First-principles data

InGaZnO4 in the amorphous phase, In atom (bonded to 6 O; 2.97 Å from the defect) at interstitial H (charge +1; as a hydroxyl; nearest metals Zn at 2.5 Å, In at 2.6 Å, Ga at 3.0 Å, In at 3.0 Å and In at 3.2 Å) | LAK on r2SCAN geometries (remark: such values missed their lab check, which had only other elements; a learned potential made the glass; includes a lasting rearrangement of the glass) | nuclear quadrupole interaction constant C_Q(¹¹⁵In): -159 MHz